With DFT-r2SCAN, we obtain for the (11-20) surface of Cs3K2AuAs2 [R-3m] (11.9 Å film) a valence band maximum below the vacuum level of 2.10 eV.

Calculations on the (100) surface of SrSnS2 [P21/m] (8.4 Å film) with HISS yield a valence band maximum below the vacuum level of 5.01 eV.

With rVV10, we obtain for a 2D sheet of Cl₆Mg₂Mn [#12] (1 layer) a valence band maximum below the vacuum level of 6.51 eV.

With DFT (LDA), we obtain for a (100)-oriented MgSb₂Sn₂ surface [#36] (4.7 Å film) a valence band maximum below the vacuum level of 4.38 eV.

With DFT-HSE06, we obtain for a (100)-oriented BaO₈SrW₂ surface [#119] (3.9 Å film) a valence band maximum below the vacuum level of 8.14 eV.

Calculations on a (100)-oriented GeO₈Ti₂Zr surface [#35] (9.7 Å film) with DFT-PBEsol yield a valence band maximum below the vacuum level of 7.45 eV.

Calculations on a (010)-oriented CdO₃Sr₂ surface [#71] (10.1 Å film) with DFT-HSE06 yield a valence band maximum below the vacuum level of 4.61 eV.

Calculations on the (100) surface of MgTe [P42/mnm] (11.6 Å film) with DFT-r2SCAN yield a valence band maximum below the vacuum level of 6.38 eV.

Calculations on a (110)-oriented F₂Ra surface [#225] (9.0 Å film) with TASK yield a valence band maximum below the vacuum level of 6.46 eV.

Calculations on a (112̄0)-oriented BaLiP surface [#194] (9.0 Å film) with vdW-DF3-opt2 yield a valence band maximum below the vacuum level of 3.15 eV.

With HLE17, we obtain for the (010) surface of ZnGaNO [Pmc21] (5.6 Å film) a valence band maximum below the vacuum level of 6.79 eV.

With DFT (LDA), we obtain for a (100)-oriented Cs₂S₄Sn₂Sr surface [#12] (7.9 Å film) a valence band maximum below the vacuum level of 4.76 eV.

Calculations on the (010) surface of MgCd3S2Te2 [Cm] (10.9 Å film) with DFT-r2SCAN yield a valence band maximum below the vacuum level of 5.88 eV.

With DFT-r2SCAN, we obtain for a (112̄0)-oriented Al₄As₄CdSe surface [#160] (6.1 Å film) a valence band maximum below the vacuum level of 5.56 eV.

Calculations on a (001)-oriented RuSeTe surface [#14] (12.3 Å film) with HISS+SOC yield a valence band maximum below the vacuum level of 5.48 eV.

Calculations on a (100)-oriented Ba₄BiOP surface [#107] (10.2 Å film) with DFT-HSE06 yield a valence band maximum below the vacuum level of 2.16 eV.